DFT results

[r2SCAN+rVV10] Mg5SiP2 in C2/c: computed VBM–CBM gap = 1.01 eV
[r2SCAN+rVV10] GeTa2O7 in C2/c: E_form = -2.72 eV atom⁻¹
[r2SCAN+rVV10] BaIn2BiSb in R-3m, (01-12) slab: workfunction = 3.55 eV
[HSE06, with r2SCAN's spin-orbit correction] SiAsS in P-1: computed absorber band gap in the cell = 1.94 eV
[r2SCAN] Ba4Mn2TaSbO11F in Cm, (20-3) slab (remark: may be polar): surface formation energy = 0.97 J/m²
[r2SCAN+rVV10] Rb2NaScBr6 in Fm-3m: bulk modulus K = 22 GPa
[r2SCAN+U+rVV10] CoSnF4 in P21/c: computed VBM–CBM gap = 3.24 eV
[r2SCAN] WMo2N3 in P63/mcm: net spin moment = 0.00 Bohr magnetons per atom
[r2SCAN] TcRu3 in Pmmn, (010) slab: workfunction = 4.82 eV
[r2SCAN+U] MnSeO3 in Pnma: net spin moment = 0.00 Bohr magnetons per atom
[r2SCAN] Ba5Ir2O10 in C2221: net spin moment = 0.00 Bohr magnetons per atom
[r2SCAN+rVV10] NdMgTe3 in Pbcm, no spin: volume = 29.3 A^3/atom
[r2SCAN+rVV10] AuGeSe3 in C2/m: computed Eg (direct) = 0.80 eV
[r2SCAN] W4Zn3 in Fmmm: E_form = 0.10 eV atom⁻¹
[r2SCAN] Dy2Mn3Si in R-3m (remark: 4f moments left out): net spin moment = 0.00 Bohr magnetons per atom
[r2SCAN+rVV10] Fe2AlSb in P4mm: computed VBM–CBM gap = 0.00 eV
[r2SCAN+rVV10] PtMoS4 in P312: volume = 19.4 A^3/atom
[r2SCAN] Y2Cr3Sn5 in Cmcm: theoretical density = 6.87 g/cm^3, energy relative to competing phases = 26 meV/atom, cohesive energy (E_coh) = 3.86 eV atom⁻¹, N(EF) = 0.37 per eV per atom
[r2SCAN+rVV10] Ta5VBi2 in I4/mcm: volume = 19.0 A^3/atom
[r2SCAN+rVV10] Re2BrCl7 in P2/c: net spin moment = 0.00 Bohr magnetons per atom
[optB86b-vdW] CO2 (carbon dioxide) in P42/mnm: theoretical density = 1.68 g/cm^3; vs observed: CO2 (solid, Pa-3): density 1.53 g/cm³
[r2SCAN+D4] Bi6Po2Te4Se3 in P-3m1: net spin moment = 0.00 Bohr magnetons per atom
[r2SCAN+U] Fe3SnO5F3 in Pm: volume = 11.3 A^3/atom
[r2SCAN] V5Mn2Zn3 in P4/mmm: E_form = -0.07 eV atom⁻¹